We ran r²SCAN on SrNdMgTaO6 [Pc] and found that its static dielectric constant for point-charge screening is 20.1.

When Y$_{16}$CoW$_7$O$_{48}$ (yttrium cobalt tungsten oxide) [P1] is calculated with r²SCAN0 (remark: the magnetic order is undecided), the net magnetic moment μ is 0.04 Bohr magnetons per atom.

We ran r²SCAN on Co$_6$AlSi (cobalt aluminum silicide) [P4/mmm] and found that its mean atomic volume is 11.0 Å3/atom.

We ran PBE0 on a neutral O vacancy in Bi3Al5O12 [Ia-3d] (O-rich) and found that its ΔE$_f$ is 5.36 eV.

We ran HSE on beta-Li3PO4 [Pmn21] and found that its net magnetic moment μ is 0.00 Bohr magnetons per atom.

When intermetallic Sc$_2$Fe [I4/mmm] (without spin polarization) is calculated with r²SCAN, the formation energy is 0.03 eV per atom.

We ran r²SCAN, with a core hole on copper(II) metavanadate [P-1] (element: O) and found that its site-averaged oxygen 1s XPS binding energy calculated with a core hole is 528.45 eV and its range of O 1s core-level binding energies across sites is 0.09 eV.

When SnSi$_4$Te$_4$Se [R3m] is calculated with vdW-DF-cx, the crystal density is 5.47 g/cm^3 and the signed distance to the hull of all other phases (positive above) is 181 meV per atom.

We ran the study of a defect in HSE06 (with r²SCAN+rVV10's lattice and size correction) on the point defect Te$_{\mathrm{i}}$ in tetradymite-type Bi$_2$TeSe$_2$ and found that its depth of the defect donor level from the conduction band edge (HSE06 hybrid functional) is 0.53 eV and its HSE06-calculated depth ΔE of the deepest defect level from the closer of E$_c$ and E$_v$ is 0.53 eV.

We ran r²SCAN on intermetallic YMg$_4$Cu [Cmmm] and found that its formation energy is -0.13 eV per atom.

When the point defect N$_{\mathrm{i}}$ in Al$_2$BiP (aluminum bismuth phosphide) [I-42d] is calculated with r²SCAN+rVV10, against HSE06's band edges, the donor transition level below the conduction band minimum is 1.20 eV, the acceptor ionization energy is 0.79 eV and the depth of the defect's deepest level from the nearer band edge is 0.67 eV.

When intermetallic SrPd$_5$ (20-21) [P6/mmm] is calculated with LDA, the WF is 4.39 eV.